DFT (PBEsol) run on low quartz (silicon(IV) oxide), (0001) surface, 12.7 Å thin film finished: mean distance to the nearest neighbour = 1.602 Å, distance between the film's outermost nuclei = 11.83 Å, shortest distance between two atoms = 1.525 Å